Compound; Symmetry; Case; Method; Remark; Result
monoclinic HfO2; P21/c, monoclinic; oxygen divacancy (VO–VO), O sites: CN = 4 to Hf, d_avg = 2.20 Å, and CN = 4 to Hf, d_avg = 2.20 Å, M = 0 μB (q = -2), 1 μB (q = -3); DD-r2SCAN; "the spin is unsure; a lower electronic state was found"; "configuration coordinate displacement ΔQ for the -2/-3 transition 1.72 amu^½ Å; maximum displacement of any atom between the q = -2 and q = -3 geometries 0.06 Å"
hydroxylated α-cristobalite SiO2(101) (single silanols, 4.9 OH/nm²); -; "band of the bend of OH bonded to Si (mixed with the Si-O stretch of OH bonded to Si; motion of the slab's own bonds; the lower in wavenumber of 2 such; one mode per cell) at the reacting site before the step O-SiMe3* + AlCl3 → O-AlCl2* + SiMe3Cl (earlier: SiMe3(NMe2) binds at O-H and loses NMe2 as HNMe2), 1.6 nm² supercell"; r2SCAN+rVV10; -; portion of the band attributable to the stated motion 39 %